First-principles data

[hybrid DFT (HSE06)] AgLaCdF6 [P-6]: electron effective mass m* = 0.51 m₀
[rev-vdW-DF2] Al5GaS6 [Cm]: electron effective mass m* = 0.80 m₀
[hybrid DFT (HSE06)] B5P2AsSb2 [P1]: electron effective mass m* = 0.28 m₀
[DFT (r2SCAN)] Na3Ba3AsSb2 [P-62m]: electron effective mass m* = 0.27 m₀
[r²SCAN+D3(BJ)] InSbS [Pm]: electron effective mass m* = 0.33 m₀
[DFT (PBEsol)] AlB2P2As [C2]: electron effective mass m* = 0.30 m₀
[hybrid DFT (HSE06)] NaSnF2Br [P21/m] (remark: doubtful): electron effective mass m* = 0.74 m₀
[DFT (PBEsol)] Na2SnI3Cl [Amm2]: electron effective mass m* = 0.58 m₀